Computed values

PBE gives a (100) slab of tetragonal rutile VO<sub>2</sub> (4.6-Å-thick slab) a density of states within about 0.2 eV of the Fermi level of 0.414 states/eV per atom, a spin polarisation near the Fermi level of 99.54 % and a largest spin moment on one atom of 1.039 μB.

PBEsol gives the (010) surface of Ru4CoNiAl6 (Cmmm) (18.5 Å film) a density of states within about 0.2 eV of the Fermi level of 0.641 states/eV per atom, a spin polarisation near the Fermi level of -7.12 % and a largest spin moment on one atom of 0.338 μB.

PBE gives a slab cut parallel to the (110) plane of NiZn (roughly 12 Å in thickness, outermost Zn sites occupied by Mn) (remark: doubtful) a density of states within about 0.2 eV of the Fermi level of 0.513 states/eV per atom.

PBE gives a (11-20) slab of TiNbN<sub>2</sub> (P-6m2, no. 187) (5.9-Å-thick slab) a density of states within about 0.2 eV of the Fermi level of 0.629 states/eV per atom.